Calculated properties

pyrite-type SiN2, (210) face, terminated by a half-occupied layer of N over a half-occupied layer of Si, a half-occupied layer of N, a half-occupied layer of N, a half-occupied layer of Si, a half-occupied layer of N and N, from the bulk band edges | HSE06 | ionization energy: 7.11 eV
Na2OsO4 in P-62m, (21-30) surface, ending in O over Na (out of NaOs), O, O (out of NaO2), NaOs and O and, on the other side, ending in O over NaO (out of NaO2), O, Na, Os (out of NaOs) and O | r2SCAN | average surface energy of the two slab faces: 0.52 J/m^2 | average of the principal surface stresses (mean of both faces, tension positive): 0.3 N/m
RhLaSi2 in Cmcm, (001) face, terminated by RhLaSi2 over RhLaSi2 | r2SCAN | work function: 3.71 eV
Mo4Y2O15 in P2_1/c, Nb_Mo, site 4e at 0.12 0.1 0.16 | r²SCAN with HSE06 band edges | ZPL position for electron capture by a center of charge 0: 3.24 eV | relaxation energy for electron capture in charge state 0: 1.29 eV | avg. phonon energy (e⁻ capture at q = 0): 61 meV | lower bound on the electron–phonon coupling strength (Huang–Rhys S) for electron capture at defect charge 0: 21.1 | classical electron capture barrier ΔE_b (initial charge 0): 0.73 eV | luminescence peak if a centre of charge 0 captures an electron radiatively: 1.95 eV
HfBaN2 in P4/nmm, (101) face, terminated by Ba over N | r2SCAN | calculated band gap energy at the crystal face: 1.46 eV
PdCa4N2 in Cmcm, V_Ca, site 8f at 0 0.26 0.6, in the growth that favours it most | r²SCAN with HSE06 band edges (remark: further charges may be stable) | formation energy in the +2 charge state with the Fermi level at the valence band maximum: 1.78 eV | formation energy in the +1 charge state with the Fermi level at the valence band maximum: 1.72 eV | formation energy in the 0 charge state with the Fermi level at the valence band maximum: 2.02 eV | formation energy in the -1 charge state with the Fermi level at the valence band maximum: 2.69 eV | formation energy in the -2 charge state with the Fermi level at the valence band maximum: 3.90 eV
ordered Mg0.5Zn0.5S in Pmc2_1, (110) face, terminated by MgZnS2 over MgZnS2 | r2SCAN | displacement of surface sulfur atoms away from the middle of the slab: 0.12 angstrom | displacement of surface zinc atoms away from the middle of the slab: -0.57 angstrom | displacement of surface magnesium atoms away from the middle of the slab: -0.37 angstrom
BaAl(BO3)F2 in P-62c, F vacancy | r²SCAN with HSE06 band edges (remark: further charges may be stable) | number of unpaired electrons per defect of charge +1: 0.00 | number of unpaired electrons per defect of charge 0: 1 | number of unpaired electrons per defect of charge -1: 0.00
BeZnTe2 in Pmn2_1, Ho_Zn | HSE06 (remark: 4f levels left out) | (1+/1−) level relative to the valence band maximum: 1.72 eV | (1+/1−) level's depth below the conduction band minimum: 0.86 eV | (1−/2−) level relative to the valence band maximum: 2.51 eV | (1−/2−) level's depth below the conduction band minimum: 0.06 eV
ordered MgTe0.5Se0.5 in Cm, (010) face, terminated by Mg2TeSe over Mg2TeSe | r²SCAN+rVV10 | displacement of surface selenium atoms away from the middle of the slab: 0.00 angstrom | displacement of surface tellurium atoms away from the middle of the slab: 0.32 angstrom
RhMgLa in Pnma, (101) face, terminated by Mg over Rh | r2SCAN | work function: 3.04 eV
Li4CaB2O6 in Pnnm, Be_B | r²SCAN with HSE06 band edges | number of unpaired electrons per defect of charge +1: 0.00 | number of unpaired electrons per defect of charge 0: 1 | number of unpaired electrons per defect of charge -1: 0.00